Within LAK, Cl substituting for O in a TiN(001)/monoclinic HfO2(010)/TiN(001) stack (N = 9.4×10¹³ cm⁻², m-HfO2 site coordinated to 3 Hf, 10.3 Å from the electrode's outermost plane at interface 1) (remark: one site in one model; not checked against measurements) is found to have a formation energy at the metal gate Fermi level, chemical potentials from Cl2 and O2 molecules of 6.24 eV.
N interstitial in a TaN(001)/monoclinic HfO2(001)/TaN(001) stack (2.2 Å from the terminating plane of the electrode at interface 1, density per area 7.5×10¹³ cm⁻²) was studied in GGA-PBEsol (remark: one site in one model; includes another atom's leaving its site; includes a wider rearrangement of the stack; not checked against measurements), where its defect formation energy for electrons exchanged with the electrode Fermi level, with respect to N2 molecules equals -3.73 eV.
O interstitial in a TiN(001)/amorphous ZrO2/TiN(001) stack with 5.2 additional O per nm² (distance 9.1 Å to the electrode's outermost atomic plane, interface 2, in the a-ZrO2 layer, 8.6×10¹³ cm⁻²) was studied in r²SCAN (remark: one site in one model; the defect moves or rebonds away from this site; includes a wider rearrangement of the stack; a lone defect's would differ; only one void was searched; not checked against measurements), where its defect formation energy for electrons exchanged with the electrode Fermi level, with respect to O2 molecules equals -2.30 eV.
Within GGA-PBEsol, interstitial C in a stack of amorphous Al2O3 between Mo(110) electrodes (1.3 Å from the electrode's outer plane at interface 1, 8.9×10¹³ per cm²) (remark: one site in one model; includes a wider rearrangement of the stack; not checked against measurements) is found to have a formation energy at the electrode's Fermi level (against graphite) of -0.01 eV.